When the nearest metal to an H on metal at an O vacancy holding one H (charge -1; with two electrons trapped on metals) in amorphous Ga2O3 is calculated with HSE06 ΔSCF on r²SCAN geometries (remark: not checked against measurements; a learned potential made the glass; some sites aren't minima in HSE06; some sites include a lasting rearrangement of the glass), the scatter (1σ) of the core-level Ga 2p binding-energy shift (over 24 sites where that is Ga) is 0.31 eV.